First-principles data

Within r2SCAN+rVV10, substitutional O on the N site in titanium indium bismuth nitride Ti4InBiN2 in P-6m2 (1 of 8 replaced) is found to have a density of states N(E) averaged over approximately E_F ± 0.4 eV of 0.602 states/eV per atom.
Within DFT-LDA, substitutional S on the N site (site 3 of 4) in Ta3Nb4C3N4 in P3m1 (25% S-doped) is found to have a density of states N(E) averaged over approximately E_F ± 0.4 eV of 0.385 states/eV per atom.
Neutral H in an interstitial position in WC-type ZrSe (calculated in a cell of 54 atoms) was studied in DFT (PBEsol), where its density of states N(E) averaged over approximately E_F ± 0.4 eV equals 0.219 states/eV per atom.
Substitutional Ni on the Fe site in L12 Fe3Pt (1 of 24 replaced) was studied in HISS (remark: doubtful: the cell isn't fully relaxed), where its density of states N(E) averaged over approximately E_F ± 0.4 eV equals 0.324 states/eV per atom, its spin polarization ratio near the Fermi energy equals -43.00 %, its net magnetic moment of the simulation cell (spin only) equals 76.3 μB and its largest atomic spin magnetic moment equals 3.458 μB.
A neutral vacancy on the Pt sublattice in intermetallic La2PtZn3Ga4 in P-4m2 (calculated in a cell of 40 atoms) was studied in HSE06 hybrid DFT, where its density of states N(E) averaged over approximately E_F ± 0.4 eV equals 0.348 states/eV per atom.
Within DFT-LDA, a neutral vacancy on the Si sublattice in Ge3Si2C in I-4m2 (calculated in a cell of 54 atoms) is found to have a density of states N(E) averaged over approximately E_F ± 0.4 eV of 0.107 states/eV per atom.
Within OFR2, a neutral vacancy on the Cu sublattice (next to 12 Cu) in copper germanide Cu7Ge in Fm-3m (calculated in a cell of 32 atoms) is found to have a density of states N(E) averaged over approximately E_F ± 0.4 eV of 0.285 states/eV per atom.
A neutral vacancy on the Al sublattice in scandium aluminum nitride Sc3AlN2 in P6_3/mmc (calculated in a cell of 48 atoms) was studied in r2SCAN meta-GGA, where its density of states N(E) averaged over approximately E_F ± 0.4 eV equals 0.340 states/eV per atom.
Substitutional P on the As site in MgPd7Sb2As2 in C2/m (1 of 8 replaced) was studied in r2SCAN+rVV10+SOC, where its density of states N(E) averaged over approximately E_F ± 0.4 eV equals 0.424 states/eV per atom.
Substitutional Ir on the In site (site 1 of 2) in super-Cmcm indium antimonide (1 of 12 replaced) was studied in rev-vdW-DF2, where its density of states N(E) averaged over approximately E_F ± 0.4 eV equals 0.436 states/eV per atom.
Neutral Ti on the Zr site (site 3 of 3) in zirconium titanium nitride Zr5Ti3N8 in P2/m (calculated in a cell of 32 atoms) was studied in BEEF-vdW, where its density of states N(E) averaged over approximately E_F ± 0.4 eV equals 0.410 states/eV per atom.
Within WC, substitutional Pt on the Ni site in intermetallic PdNi2 in Immm (25% Pt-doped) is found to have a density of states N(E) averaged over approximately E_F ± 0.4 eV of 1.474 states/eV per atom, a spin polarization ratio near the Fermi energy of -50.77 %, a net magnetic moment of the simulation cell (spin only) of 3.133 μB and a largest atomic spin magnetic moment of 0.814 μB.